r²SCAN ΔSCF on r²SCAN+rVV10 geometries gives a C atom (bonded to 3 C and Al; one of 3 alike) of intact adsorbed Al(tBu)3 on low-cristobalite SiO2 (101) facet terminated by single silanols at 4.9/nm² (adsorption density 0.61 nm⁻²) (remark: its lab check passed, but had no case like this) an EB(C 1s) (adsorbate-free surface E_vac = 0, calibrated to one experimental line) of 288.58 eV.